Computed values

Compound	Symmetry	Case	Functional	Remark	Result
Si2N2O	Cmc21	vacancy of Si, charge -1, spin 1/2, about C1 symmetry, nucleus: N with 2 Si at 1.71 Å, with the most spin	PBEsol on HSE06 geometries	this charge is never the stable one	isotropic ¹⁴N hyperfine coupling a 20.9 MHz; axial ¹⁴N hyperfine coupling b (A∥ = a + 2b) 31.7 MHz; quadrupole coupling eQVzz/h of ¹⁴N 4.15 MHz; net spin on the atom (in its Voronoi cell) 0.697 electrons
the fcc Al(111) / one sheet of graphene / fcc Al(111) junction	-	listed from the bottom up, matched at 3:4:3 surface cells, strained by up to 0.2%, each crystal's close-packed rows turned from the last one's by 30° then 30°, the two leads twinned, taking the sheet's zigzag rows	r²SCAN+rVV10	the same calculation in r2SCAN missed its lab check; an idealized interface	work of adhesion (between the graphene and the upper Al) 0.35 J/m²
β-Si3N4(0001) with 6.0 F and 6.0 NH per nm²	-	band of the antisymmetric Si-N stretch of NH bonded to two Si (mixed with the bend of NH bonded to two Si; motion of the slab's own bonds; 9 modes per cell), 1.5 nm² per periodic cell	r²SCAN+rVV10	such values missed their lab check in r2SCAN+rVV10	harmonic wavenumber (intensity-weighted mean) 962 cm-1
the gas-phase ion-pair formation e⁻ + SiI3 → SiI2⁺ + I⁻ + e⁻	-	-	B2GP-PLYP-D3(BJ)//ωB97X-D3(BJ)	not checked against measurements	thermochemical threshold energy at 0 K 7.30 eV
amorphous 1:2:1 indium-gallium-zinc oxide	-	O atom (neighbours Ga at 1.87 Å (which has 5 O), Zn at 1.97 Å (3 O), Zn at 2.04 Å (4 O), In at 2.40 Å (6 O); 2.4 Å from the defect) at an O vacancy (charge 0; the missing O was bonded to 1 Ga and 3 Zn; nearest metals Zn at 1.5 Å, Zn at 1.6 Å, Zn at 1.6 Å, Ga at 2.7 Å and In at 3.5 Å), broadened by 1 eV, energy scale aligned to the experimental peak of ZnO	LAK with a full core hole on r²SCAN geometries	not checked against measurements; a learned potential made the glass	peak cross-section of the O K-edge absorption (1st of 3 peaks) 1.29 Mb; peak cross-section of the O K-edge absorption (2nd of 3 peaks) 0.75 Mb; peak cross-section of the O K-edge absorption (3rd of 3 peaks) 0.53 Mb
gas-phase dissociative electron attachment e⁻ + Et2S → CH3CH2SCH2CH2⁻ (as loosely held pieces) + H	-	parent molecule: diethyl sulfide	CCSD(T)//ωB97X-D3(BJ)	not checked against measurements	thermochemical threshold energy at 0 K 2.43 eV
breaking of the Si-Si bond by HF in aqueous solution (SiGe modeled as the cluster SiH(GeH3)(SiH3)-SiH3)	-	explicit solvation by 3 further H2O, 1 mol dm⁻³ etchant, by an associative mechanism	ωB97M-V/SMD//B3LYP-D4	this method missed its lab check	electronic energy of the reactant complex relative to the separated reactants -21.7 kJ/mol; electronic energy of the first transition state relative to the separated reactants (Si-F forms and 2 H transfers) 31.9 kJ/mol; electronic energy of the intermediate relative to the separated reactants (adduct) 30.0 kJ/mol; electronic energy of the second transition state relative to the separated reactants (Si-Si breaks and H transfer) 81.9 kJ/mol; electronic energy of the product complex relative to the separated reactants -82.8 kJ/mol
gas-phase reaction (CH3)3CNH2 → CH3C(CH3)CH3 + NH2	-	-	a collision-limit estimate on ωB97M-V//PBE0-D3(BJ) with Lindemann falloff	not checked against measurements	log10 of an upper bound on the rate constant in s⁻¹ (300 °C, in 100 Pa of N2) -12.9